Computed values

HSE06 gives Ta incorporated on the Hf sublattice in HfZrO4 (space group Pc, monoclinic) (polar orthorhombic phase, Hf and Zr in alternate (001) planes, charge 0, spin 1/2, about C1 symmetry, nucleus: Zr with 7 O at 2.04 to 2.26 Å, 3.46 Å from the atom with the most spin) (remark: not checked against measurements) a quadrupole coupling eQVzz/h of ⁹¹Zr of 18.4 MHz and a field-gradient asymmetry η of 0.80.
HSE06 gives Hf incorporated on the Zr sublattice complexed with F incorporated on the O sublattice in monoclinic ZrO2 (space group P2_1/c, monoclinic) (charge 0, spin 1/2, on the O site with 3 Zr at a mean 2.09 Å, about C1 symmetry, nucleus: Zr with 6 O at 2.12 to 2.26 Å and 1 F at 2.23 Å, with the most spin) (remark: not checked against measurements) a quadrupole coupling eQVzz/h of ⁹¹Zr of -36.6 MHz and a field-gradient asymmetry η of 0.54.